Simulation summary

Within r2SCAN meta-GGA, N in the asymmetric 52.2° Σ75 GB with boundary planes (3 -4 0) and (2 -11 10) in CsCl-structure RuAl (lowest arrangement found, 3.0 solute atoms per nm²) (remark: not checked against measurements; the solute changed the boundary's structure; a lower structure may exist) is found to have a ⟨E_seg⟩ per solute atom (from its most stable bulk RuAl site, negative if bound) of -0.72 eV.